amorphous InGaZnO4 (cooled at 270 K/ps), Zn atom (bonded to 4 O; 2.57 Å from the defect) at interstitial H (charge +1; as a hydroxyl; nearest metals Zn at 2.4 Å, Zn at 2.5 Å, Zn at 2.6 Å, Ga at 2.6 Å and In at 2.6 Å); HSE06 on r²SCAN geometries (remark: such values missed their lab check; a learned potential made the glass); quadrupole coupling C_Q of ⁶⁷Zn -18.0 MHz